| Crystal | Space group | System | Theory | Remark | Energy relative to the Cm order with 56% unlike pairs [meV/atom] |
|---|---|---|---|---|---|
| ordered Mg0.5Zn0.5O | Cm, no. 8 | Cm atomic arrangement with 50% mixed pairs | RPBE | - | 1.193 |
| ordered Ga0.5Al0.5N | Cm, no. 8 | Cm atomic arrangement with 44% mixed pairs | HSE | doubtful: it includes the strain energy of another functional's geometry | 1.430 |
| ordered Ga0.5Al0.5Sb | Cm, no. 8 | - | SCAN | doubtful: it includes the strain energy of another functional's geometry | -0.295 |